Calculated properties

tetragonal CuRhCoMo (space group #119) | SevenNet-l3i5 (machine-learned potential) | bulk modulus K: 218 GPa
BaPdAg2In4 (space group R-3m) | DFT-PBEsol | bulk modulus K: 57 GPa
Ti6TlSnC2 (space group Fm-3m) | DFT (LDA) | bulk modulus K: 173 GPa
tetragonal ordered Cd0.2Zn0.8S0.2Se0.8 (space group #119) | DFT-PBEsol | bulk modulus K: 65 GPa
MnNi5Zn6 (space group Immm) | DFT-PBEsol | bulk modulus K: 160 GPa
tetragonal In4Zr3 (space group #127) | PET-MAD-S 1.6 (machine-learned potential) | bulk modulus K: 82 GPa
orthorhombic Ni2PdB (space group #63) | DFT-PBEsol | bulk modulus K: 237 GPa
Pt2Fe3Si2 (space group C2/m) | DFT-PBEsol | bulk modulus K: 207 GPa
rhombohedral In3Se3S (space group #166) | DFT-PBEsol | bulk modulus K: 54 GPa
rhombohedral Fe3Ti2As2 (space group #160) | vdW-DF2 | bulk modulus K: 151 GPa
monoclinic Al2Ga2InYN6 (space group #5) | DFT-PBEsol | bulk modulus K: 165 GPa
MnFe6Ni7 (space group P4/mmm) | DFT-PBEsol | bulk modulus K: 212 GPa